{"compound": "Ni6AlS2", "space_group": "I4mm", "method": "PBEsol", "energy of formation [eV per atom]": -0.46}
{"compound": "NbRuCo4", "space_group": "F-43m", "method": "rSCAN", "remark": "doubtful: it includes the strain energy of another functional's geometry", "energy of formation [eV per atom]": -0.09}
{"compound": "AgIn3Zr4", "space_group": "P4/mmm", "method": "r2SCAN+SOC", "energy of formation [eV per atom]": -0.34}
{"compound": "AsCu4N7", "space_group": "R3", "method": "vdW-DF-C09", "remark": "doubtful: it includes the strain energy of another functional's geometry", "energy of formation [eV per atom]": 0.33}
{"compound": "Ga2HgO2Se2", "space_group": "P1", "method": "PBEsol", "energy of formation [eV per atom]": -0.91}
{"compound": "ordered Cd0.25Hg0.75S0.625Te0.375", "space_group": "P3m1", "method": "r2SCAN", "remark": "doubtful", "energy of formation [eV per atom]": -0.28}
{"compound": "F6ReSn", "space_group": "R-3", "method": "r2SCAN", "remark": "doubtful: it includes the strain energy of another functional's geometry", "energy of formation [eV per atom]": -2.32}
{"compound": "MgPo", "space_group": "F-43m", "method": "LDA", "energy of formation [eV per atom]": -0.55}
{"compound": "Ru2O2BrF3", "space_group": "C2", "method": "vdW-DF-cx", "remark": "doubtful: it includes the strain energy of another functional's geometry", "energy of formation [eV per atom]": -1.32}
{"compound": "Co3Fe3Ni2", "space_group": "Immm", "method": "r2SCAN", "energy of formation [eV per atom]": -0.15}
{"compound": "O2Sr2Te2Zr", "space_group": "I4/mmm", "method": "r2SCAN", "energy of formation [eV per atom]": -2.55}
{"compound": "Au2CdGeS4", "space_group": "I-42m", "method": "r2SCAN", "energy of formation [eV per atom]": -0.26}
{"compound": "Ir2LaSiSn", "space_group": "I4mm", "method": "PBEsol", "energy of formation [eV per atom]": -0.81}
{"compound": "CaCu4Sb2", "space_group": "P42/mnm", "method": "OFR2", "remark": "doubtful: it includes the strain energy of another functional's geometry", "energy of formation [eV per atom]": -0.23}
{"compound": "Cs3F6Tl", "space_group": "I4/mmm", "method": "r2SCAN", "energy of formation [eV per atom]": -2.60}
{"compound": "AsCu2NaSe4", "space_group": "P-42m", "method": "HSE06", "remark": "doubtful: it includes the strain energy of another functional's geometry", "energy of formation [eV per atom]": -0.17}
{"compound": "TiNb3Co7Cu", "space_group": "R3m", "method": "MACE-MPA-0 (machine-learned potential)", "energy of formation [eV per atom]": -0.16}
{"compound": "MgPb3Se4", "space_group": "P-43m", "method": "WC", "energy of formation [eV per atom]": -0.47}
{"compound": "BiCa2O6Ta", "space_group": "Amm2", "method": "PBEsol", "energy of formation [eV per atom]": -2.50}
{"compound": "Pd2PtSe3Te3", "space_group": "P3m1", "method": "WC", "remark": "doubtful: it includes the strain energy of another functional's geometry", "energy of formation [eV per atom]": -0.32}
{"compound": "CrS2Sb", "space_group": "C2/m", "method": "r2SCAN", "energy of formation [eV per atom]": -0.70}
{"compound": "AlCuMg2Te4", "space_group": "I-42m", "method": "HSE06", "energy of formation [eV per atom]": -0.76}
{"compound": "Pd2SbSc", "space_group": "Fm-3m", "method": "PBEsol", "energy of formation [eV per atom]": -0.85}
{"compound": "C7H6N4Se", "space_group": "P-1", "method": "MS-PBEl", "remark": "doubtful: it includes the strain energy of another functional's geometry", "energy of formation [eV per atom]": 0.15}
{"compound": "ordered In0.75Ga0.25Te0.25Se0.5S0.25", "space_group": "Cm", "system": "ordered Cm structure with 50% unlike-atom pairs", "method": "r2SCAN+D3(BJ)", "energy of formation [eV per atom]": -0.61}
{"compound": "ordered Ta1.5Nb1.5In", "space_group": "I4mm", "method": "PBEsol", "energy of formation [eV per atom]": -0.02}
{"compound": "HfS5TeZr2", "space_group": "P1", "system": "ordered P1 structure with 44% unlike-atom pairs", "method": "r2SCAN+D3(BJ)", "energy of formation [eV per atom]": -1.72}
{"compound": "C2OTi3", "space_group": "C2/m", "method": "LDA", "remark": "doubtful: it includes the strain energy of another functional's geometry", "energy of formation [eV per atom]": -1.78}
{"compound": "KN3O6Zn", "space_group": "R3", "method": "PBEsol", "energy of formation [eV per atom]": -0.75}
{"compound": "AsNb", "space_group": "I41md", "method": "HSE06", "energy of formation [eV per atom]": -0.87}
{"compound": "Ag4Ba3La", "space_group": "R-3m", "method": "r2SCAN", "energy of formation [eV per atom]": -0.21}
{"compound": "C3H3P7S3", "space_group": "P-1", "method": "r2SCAN+D3(BJ)", "energy of formation [eV per atom]": 0.14}